Computed values

Ta(CH3)* + H* → Ta* + CH4* on the silicon-terminated (10-12) surface of TaSi2 was studied in RPBE//rev-vdW-DF2 (remark: the saddle is only one stage's, and another may be higher; DFT didn't follow the whole path), where its activation barrier from the separately adsorbed reactants equals 0.94 eV.

Within rev-vdW-DF2, O at the coincidence interface between Ir(111) and bilayer graphene (one solute atom per 0.83 nm², matched at 13:16 surface cells, rotated by 13.9°, graphene strained by -0.5% and -0.5%) (remark: the same calculation in r2SCAN missed its lab check; an idealized interface, with no sites tried inside the graphene) is found to have a Rice-Wang change in the work of separation per solute atom (negative if embrittling) (solute on the Ir fracture surface) of -0.22 eV.

Within ωB97M-V/C-PCM//B3LYP-D4, the Ga(OH)2(H2O)-OZn(OH)(H2O)2 + HCl reaction in water (Ga-O cleavage, cluster model of In, Ga, Zn or Sn oxide, e.g. IGZO, ITO) (3 further explicit waters, etchant at 1 mol/L, its parts already together, a path on which the metal first binds the new group) (remark: this method missed its lab check; includes the metal's uptake of water; the metal may hold too few waters; forms with a further bridge, which can be much lower, were left out) is found to have a Gibbs energy of the reactant complex relative to the separated reactants (25 °C) of -70.7 kJ/mol, a Gibbs energy of the first transition state relative to the separated reactants (Ga-Cl forms, 25 °C) of -55.4 kJ/mol, a Gibbs energy of the intermediate relative to the separated reactants (with the bond whole and a new group other than water on the metal, 25 °C) of -61.4 kJ/mol, a Gibbs energy of the second transition state relative to the separated reactants (Ga-O breaks, 25 °C) of -37.1 kJ/mol and a Gibbs energy of the product complex relative to the separated reactants (25 °C) of -29.3 kJ/mol.

Al(CH3CH(CH2)CH3)Cp adsorbed on Al-terminated Al3Ta(110) was studied in RPBE//rev-vdW-DF2 (remark: the same calculation in rev-vdW-DF2 missed its lab check), where its formation energy (against Al(s), CH4(g) and H2(g)) equals 9.74 eV.

Within r²SCAN, an In atom (bonded to 5 O; 2.84 Å from the defect) at an O vacancy holding one H (charge +1; as H on metal; the missing O was bonded to 3 In; nearest metals In at 2.0 Å, In at 2.1 Å, In at 2.8 Å, In at 3.3 Å and In at 3.7 Å) in a-In-Zn-O (cation ratio In:Zn = 2:1) (remark: not checked against measurements; a learned potential made the glass; without the cell's charged background, about 0.2 eV higher per unit of positive charge; with the core hole its sign may differ) is found to have an initial-state In 1s binding-energy shift (relative to its element's mean in the defect-free film) of 0.13 eV and an initial-state In 1s binding-energy shift (relative to the same atom without the defect) of 0.27 eV.

interstitial C at the asymmetric 70° grain boundary (10 -6 -4 1)/(8 -6 -2 -9) in hcp Ru (site ranked 39 of 94 from the most stable by a learned potential, 0.99 solute atoms per nm²) was studied in RPBE (remark: not checked against measurements), where its segregation energy from its most stable site in bulk Ru (negative if bound) equals -0.70 eV.

Within PBEsol, Ni (space group Fm-3m, cubic) (in shear on (111) along [11-2], other stresses relaxed) is found to have a stiffness of the softest long-wavelength acoustic wave (at 12.2% shear strain) of 13.1 GPa.

Within HSE06 (relaxed in HSE06), the N_O defect in a-In-Zn-O (In/Zn = 1/3) (at an O site originally bonded to Zn at 1.93 Å, Zn at 2.02 Å, Zn at 2.03 Å, In at 2.11 Å) (remark: a learned potential made the glass; not checked against measurements, and a related check on crystals missed; the RPA puts such levels lower in energy; one site in one model) is found to have a transition level below conduction band (+1/-1) of 0.69 eV.